* fluorite calcium fluoride, chlorine at an interstitial site, in the lowest-energy configuration along its migration path: r2SCAN (remark: not checked against measurements) relaxation volume (charge +1, Fermi level at the valence band top) 27.1 Å³, relaxation volume (charge +1, Fermi level at the conduction band bottom) 37.9 Å³
* ZB indium phosphide, complex formed by a silicon substitutional on indium and a missing phosphorus atom, charge +1, Cs symmetry, local vibrational mode: the 2nd highest of 5: HSE06 at r2SCAN's lattice harmonic wavenumber (64-site cell, one k-point) 440 cm-1
* regular Si-Si bond with added H and NH2 near the interface of nitrided SiO2 on Si(001), at a depth of 1.2 Å in the Si from interface 1: HISS (remark: one site in one model; a metastable level in HSE06; a lower structure may be missing; the same calculation in HSE06 missed its lab check) transition level above valence band of Si (+2/+1) 0.36 eV
* NiAl (space group Pm-3m), Zr migration by the vacancy mechanism, starting from Zr on Ni's site and a vacancy of Ni, whose lowest pair has Zr moved to Al's site: r2SCAN magnetic moment of Zr (at the transition state) 0 μB, relaxation volume (at the transition state) 19.2 Å³, shortest Zr-Ni distance (at the transition state) 2.39 Å, shortest Zr-Al distance (at the transition state) 2.74 Å
* cubic gallium arsenide (space group No. 216), lithium interstitial at the As-core 30-degree Shockley partial, Burgers vector 1/6⟨112⟩, line along ⟨110⟩, glide plane (111), core structure: glide set, with its core atoms paired along the line, one defect per 16.0 Å of line: HSE06 on r2SCAN geometries (remark: not checked against measurements; includes the potential of a charged line, which depends on the cell) transition level above the bulk valence band (+1/-1, at the core) 0.43 eV
* 4H-silicon carbide, complex formed by an aluminum substitutional on silicon and an aluminum substitutional on silicon, 4H polytype, charge 0, spin 1, on the quasi-cubic site of Si and the quasi-cubic site of Si, about Cs symmetry, nucleus: Si with 4 C at 1.84 to 1.89 Å, 1.84 Å from the atom with the most spin: HSE06 (remark: the ground state is unsure; probably depends on the cell's size) net spin on the atom (in its Voronoi cell) 0.004 electrons, net s spin on the atom (in its PAW sphere) -0.003 electrons, net p spin on the atom (in its PAW sphere) -0.002 electrons, net d spin on the atom (in its PAW sphere) 0.011 electrons
* pristine In0.5Ga0.5As(110) surface, etch step (*As)2(*Br)2InBr → the surface without it + InBr3(g) (InBr3 leaving; once the site has reacted with 3 Br2), surface unit cell of 1.46 nm²: r2SCAN+rVV10 (remark: the alloy is an ordered stand-in; the saddle covers only part of the step) In-As distance at the transition state (a bond that the reaction breaks, shorter of two) 2.62 Å, In-As distance at the transition state (a bond that the reaction breaks, longer of two) 3.31 Å, Br-In distance at the transition state (a bond that the reaction breaks) 2.81 Å, Br-As distance at the transition state (a bond that the reaction breaks) 2.74 Å, lower bound on the transition state's imaginary frequency 59 cm-1
* Si(100)-(2×1), with one OH and one H on each dimer, and every OH on the same side of the row, band of the Hf-N stretch of N bonded to two C and Hf (3 modes per cell) at the reacting site after the step O-H* + Hf(NEtMe)4 → O-Hf(NEtMe)3* + HNEtMe, 1.2 nm² cell: rev-vdW-DF2 (remark: the product may have lower forms) mean length of the stretching bonds 2.045 Å
* C2H4 adsorbed on Ge(100)-(2×1), with one OH and one H on each dimer, and every OH on the same side of the row, coverage 0.78 per nm², intact: ωB97M-V//r2SCAN+rVV10 (remark: not checked against measurements; at best metastable, as a reacted form is lower in r2SCAN+rVV10) adsorption energy (negative if bound) -0.30 eV
* hexagonal La2O3 (space group P-3m1), Cr on La's site, charge -1, spin 2, about C1 symmetry, nucleus: La with 7 O at 2.34 to 2.80 Å, 4.03 Å from the atom with the most spin: r2SCAN on HSE06 geometries net spin on the atom (in its Voronoi cell) 0.006 electrons
* amorphous In-Ga-Zn oxide (In:Ga:Zn = 1:3:2), O atom (bonded to 1 In and 2 Ga; 2.94 Å from the defect) (the higher in coupling of 2 such) at interstitial H (charge -1; as H on metal; nearest metals Ga at 1.8 Å, In at 1.9 Å, Ga at 3.1 Å, Ga at 3.3 Å and Ga at 3.3 Å): LAK on r2SCAN geometries (remark: such values missed their lab check; a learned potential made the glass; usually not the lowest form at this charge; includes a lasting rearrangement of the glass) quadrupole coupling C_Q of ¹⁷O 5.18 MHz
* excess Re atom in non-crystalline W4N, inserted into the largest voids, then relaxed, average over sites: PBEsol on r2SCAN geometries (remark: not checked against measurements; a learned potential made the glass) solution energy (against bulk Re) 1.16 eV